DFT results

At the GGA-PBEsol level, La6As2S (C2/m) shows a bulk elastic modulus of 49 GPa.
According to GGA-PBEsol, Pd3In2As (No. 36) has a bulk elastic modulus of 124 GPa.
At the PET-MAD-S 1.6 (machine-learned potential) level, Hf5AlPb2 (No. 140) shows a bulk elastic modulus of 102 GPa.
According to PET-MAD-S 1.6 (machine-learned potential), AgCu2Sn4 (R-3m) has a bulk elastic modulus of 71 GPa.
According to r²SCAN, Al3N2As (No. 36) has a bulk elastic modulus of 150 GPa.
According to GGA-PBEsol, Fe4Pt2Pd3 (No. 12) has a bulk elastic modulus of 212 GPa.
At the GGA-PBEsol level, Ti8Ni2CuAg (No. 139) shows a bulk elastic modulus of 142 GPa.
At the GGA-PBEsol level, IrSnSe (No. 14) shows a bulk elastic modulus of 135 GPa.
At the GGA-PBEsol level, Nb2CN (No. 44) (remark: doubtful: it relaxed to a cell whose proportions differ from the given one's by over 8%) shows a bulk elastic modulus of 311 GPa.
According to HSE, B5P2AsBiSb (No. 1) has a bulk elastic modulus of 135 GPa.
According to GGA-PBEsol, Ni3PdCu (No. 63) has a bulk elastic modulus of 207 GPa.
At the PET-OMAD-S+D3(BJ) (machine-learned potential) level, BiSb7S12 (No. 6) shows a bulk elastic modulus of 47 GPa.